Computed values

LDA (VWN) gives monoclinic HfCrIr₂ [P2/m, no. 10] a density of electronic states g(E) within roughly 0.2 eV on either side of the Fermi level of 0.800 states/eV per atom.

BEEF-vdW predicts that orthorhombic ordered SrIn₀.₇₅Al₀.₂₅ [Pmm2, no. 25] (+1.2% shear deformation between [100] and [001]) has a density of electronic states g(E) within roughly 0.2 eV on either side of the Fermi level of 0.578 states/eV per atom, a strain energy of 0.153 meV per atom and a σ_shear of 0.113 GPa.

TM gives hexagonal FeRh₃ [P6₃/mmc, no. 194] (remark: not the ground state) a density of electronic states g(E) within roughly 0.2 eV on either side of the Fermi level of 1.265 states/eV per atom, a spin polarisation in the vicinity of the Fermi level of 29.66 % and a maximum local spin moment of 3.031 μ_B.

GGA-PBEsol predicts that Fe4IrRhSi2 [P-4m2] has a density of electronic states g(E) within roughly 0.2 eV on either side of the Fermi level of 0.487 states/eV per atom, a spin polarisation in the vicinity of the Fermi level of -8.89 %, a maximum local spin moment of 2.761 μ_B and an orbital moment m_orb of the most strongly magnetic element of 0.040 μ_B.